First-principles data

[PET-OMat-S (machine-learned potential)] NbNi2Al (space group P63/mmc): incompressibility = 174 GPa
[DFT (PBEsol)] LaBiAl2O6 (space group Imm2, #44): incompressibility = 183 GPa
[MACE-MPA-0 (machine-learned potential)] NaLi2Sc6Nb3N12 (space group Fmm2, #42): incompressibility = 165 GPa
[PET-OMAD-S (machine-learned potential)] HfTi7S8 (space group P-6m2, #187): incompressibility = 142 GPa
[PET-OMat-S+D3(BJ) (machine-learned potential)] Cd3Zn2S3Te2 (space group I-4m2, #119): incompressibility = 54 GPa
[HSE06 hybrid DFT] Mg6STe3Se2 (space group C2/m, #12): incompressibility = 56 GPa
[rVV10] CaSn2O3 (space group Pnma, #62): incompressibility = 31 GPa
[SevenNet-0 (machine-learned potential)] V5FeC2 (space group Pmn21): incompressibility = 233 GPa
[MACE-MPA-0 (machine-learned potential)] Hf2Ti2Cr3N7 (space group R3m): incompressibility = 233 GPa
[MEAM (force field)] Fe2Al (space group I41/amd, #141) (remark: doubtful: the cell is unstable against strain in DFT): incompressibility = 140 GPa
[DFT (PBEsol)] Sc4PtIn3 (space group P4/mmm, #123): incompressibility = 81 GPa
[SevenNet-0 (machine-learned potential)] Cs2RbI3 (space group Immm, #71): incompressibility = 10 GPa
[DFT (PBEsol)] Ag3AuIn8 (space group P422, #89): incompressibility = 69 GPa
[DFT (PBEsol)] Sc3RhIn3Sn2 (space group P-62m, #189): incompressibility = 85 GPa
[PET-OMat-S (machine-learned potential)] La4PtNi2Pd (space group Pmm2, #25): incompressibility = 64 GPa
[PET-OMat-S (machine-learned potential)] VMoGe4 (space group Cmme): incompressibility = 145 GPa
[DFT (PBEsol)] Pd4Si (space group P4/nbm, #125): incompressibility = 185 GPa; vs experimental value: Pd4Si (amorphous): bulk modulus 182 GPa (298 K, metallic glass, derived from measured elastic constants)
[PET-OMAD-S (machine-learned potential)] Mg3Zn3Ga2 (space group Cmcm, #63): incompressibility = 56 GPa
[DFT (PBEsol)] LaYSn2 (space group Pm, #6): incompressibility = 67 GPa
[PET-OMat-S (machine-learned potential)] Sc4TiN4 (space group I4/m, #87): incompressibility = 163 GPa
[EAM (force field)] Ta5Mo3 (space group P4/mmm, #123): incompressibility = 210 GPa
[DFT (PBEsol)] TaNi2Al2Ge (space group I4/mmm, #139): incompressibility = 173 GPa
[EAM (force field)] CoNi2Cu (space group R-3m, #166): incompressibility = 161 GPa
[PET-OMAD-S (machine-learned potential)] BeZnCuGaSe4 (space group I-4, #82): incompressibility = 68 GPa
[PET-MAD-S 1.6 (machine-learned potential)] Fr4OCl2 (space group I4/mmm, #139): incompressibility = 19 GPa
[SevenNet-l3i5 (machine-learned potential)] RhPt2B (space group Pmmn, #59): incompressibility = 197 GPa
[Stillinger-Weber (force field)] HgZn3STe3 (space group Amm2, #38): incompressibility = 58 GPa
[DFT (PBEsol)] CsRbLiCdF6 (space group F-43m): incompressibility = 41 GPa
[EAM (force field)] Ni5Pt3Pd6Al2 (space group C2, #5): incompressibility = 184 GPa
[PBEsol+D3(BJ)] Ca3PClI2 (space group P4/mmm, #123): incompressibility = 40 GPa
[HISS] HfTaFe4 (space group F-43m, #216): incompressibility = 159 GPa
[PET-OMat-S (machine-learned potential)] Cd2Zn6SeS5Te2 (space group Cm): incompressibility = 54 GPa